We ran PBEsol+DMFT on orthorhombic Pd2ScLu in Immm and found that its largest lasting moment of a d shell in the paramagnet is 0.000 μB, its largest instantaneous moment of a d shell is 0.760 μB and its mass enhancement of the quasiparticles is 1.007.

We ran mBEEF on cerium substituting for vanadium in tetragonal VLaO4 (1/6 substitution) and found that its largest spin moment on one atom is 0.189 μB.

We ran r²SCAN+D4 on a neutral Zn-on-Ga antisite in Zn3GaO4 in I-42m (32-atom cell) and found that its density of states within about 0.4 eV of the Fermi level is 0.085 states/eV per atom.

We ran r²SCAN on silicon substituting for antimony in monoclinic In3SbS6 in P21/m (1/4 substitution) and found that its lattice constant a is 10.76 Å, its lattice constant b is 3.875 Å, its lattice constant c is 12.69 Å and its change in volume per atom is 0.437 %.

When a neutral sulfur-on-tellurium antisite defect (site 1 of 5) in monoclinic Ge7S2Te5 in Cm (56 atoms per supercell) is calculated with DD-RSH-CAM+SOC, the calculated widest gap near the Fermi level is 0.616 eV and the calculated gap between filled and empty levels is 0.616 eV.

We ran HLE17 on the (110) face of cubic AgAt in F-43m (t_film = 14.1 Å) (remark: doubtful: the cells may differ in a second way, such as a distortion that only some of them made, so their differences needn't come from the stated change) and found that its electron affinity is 5.48 eV.

When a neutral tellurium vacancy (site 3 of 3) in triclinic Cd6Pb2Se5Te3 in P1 (32-atom cell, μi = μi(pure element)) is calculated with LDA (remark: doubtful: it includes the strain energy of another functional's geometry), the formation energy is 2.66 eV.

When neutral interstitial copper in hexagonal ZnS (36 atoms per supercell) is calculated with r²SCAN (remark: doubtful: the moment doesn't fit the electron count, so bands are partly filled on this k-mesh), the net spin moment of the cell is 0.750 μB and the largest spin moment on one atom is 0.141 μB.

We ran PBEsol+DMFT on chlorine substituting for fluorine in cubic perovskite CuKF3 (doped with 4.17% chlorine) and found that its largest lasting moment of a d shell in the paramagnet is 0.962 μB and its largest instantaneous moment of a d shell is 0.983 μB.

When Bi substituting for Ge in Ta4AlGe in I422 (1 in 4) is calculated with r²SCAN+SOC (remark: doubtful: it includes the strain energy of another functional's geometry), the substitution energy is 3.70 eV.

When tetragonal Au23AgNb8 in I4mm is calculated with GGA-PBEsol, the density of states within about 0.4 eV of the Fermi level is 0.540 states/eV per atom.

We ran r²SCAN+SOC on the (100) surface of ScHfSn in P4/nmm (8.4 Å film) and found that its work function is 3.80 eV.